Simulation summary

When SnMoF6 (C2/m) is calculated with r²SCAN+U, the site moments (Mo) is 1.11 μB.